DFT results

Compound; Case; Theory; Remark; Isotropic hyperfine parameter a(⁶⁹Ga) [MHz]; b(⁶⁹Ga) (axial hf term, A∥ = a + 2b) [MHz]
hexagonal gallium mononitride; As_N-Fe_Ga associate, charge 0, spin 5/2, about C3v symmetry, nucleus: Ga with 3 N at 1.93 to 1.94 Å and 1 As at 2.27 Å, 3.8 Å from the atom with the most spin, mean of 3 alike; PBEsol on HSE06 geometries; the isotropic part lacks core polarization; 10.6; 2.10